{"compound": "the aqueous cleavage of the Sc-O bond of ScF2(H2O)-OSc(OH)2(H2O) (a cluster model of Sc2O3) by H2O2 (keeping its O-O bond)", "system": "3 further explicit waters, etchant at 1 mol/L, a path on which the metal first binds the new group", "method": "ωB97M-V/SMD//B3LYP-D4", "remark": "this method missed its lab check; includes the metal's uptake of water; the metal may hold too few waters; forms with a further bridge, which can be much lower, were left out", "ΔE_elec of I3 relative to the reactant asymptote, bond intact and a new group other than water on the metal [kJ/mol]": -166.4, "TS4 electronic energy relative to infinitely separated reactants (Sc-O bond scission) [kJ/mol]": -129.4, "Eel(product complex) − Eel(separated reactants) [kJ/mol]": -128.8}
{"compound": "cleavage of the Si–N bond in the cluster model Si(OSiH3)(NH2)2–NHSiH3 of silicon oxynitride by HF with HCl in water", "system": "associative route in 1 M pre-associated etchant with 3 extra explicit solvent waters", "method": "ωB97M-V/SMD//B3LYP-D4", "remark": "this method missed its lab check", "third-intermediate (adduct) electronic energy relative to the reactants at infinite separation [kJ/mol]": -235.4, "TS4 electronic energy relative to infinitely separated reactants (Si-N bond scission) [kJ/mol]": -193.6, "Eel(product complex) − Eel(separated reactants) [kJ/mol]": -216.2}
{"compound": "aqueous cleavage of the Si-O bond of Si-OH at a bridgehead of the cage Si(OSiH2O)3SiH (a cluster model of SiO2) by water", "system": "associative route in pure H₂O, 3 explicit waters in addition to the reactants", "method": "ωB97M-V/SMD//B3LYP-D4", "remark": "this method missed its lab check", "third-intermediate (adduct) electronic energy relative to the reactants at infinite separation [kJ/mol]": -12.8, "TS4 electronic energy relative to infinitely separated reactants (Si-O bond scission) [kJ/mol]": -7.6, "Eel(product complex) − Eel(separated reactants) [kJ/mol]": -35.6}
{"compound": "Sn silicate Si-O scission by F⁻(aq) (cluster model SiF3-OSn(OH)3)", "system": "3 additional explicit water molecules, 1 M etchant, associative mechanism", "method": "ωB97M-V/SMD//B3LYP-D4", "remark": "this method missed its lab check; includes the metal's uptake of water; the metal may hold too few waters; forms with a further bridge, which can be much lower, were left out", "third-intermediate (adduct) electronic energy relative to the reactants at infinite separation [kJ/mol]": -168.2, "ΔE_elec(separated reactants → TS4, H transfer) [kJ/mol]": -163.7, "IM4 adduct electronic energy relative to the sum of the isolated reactant energies [kJ/mol]": -168.5, "ΔE_elec of TS5 (Si-O bond rupture) relative to infinitely separated reactants [kJ/mol]": -138.2, "Eel(product complex) − Eel(separated reactants) [kJ/mol]": -146.6}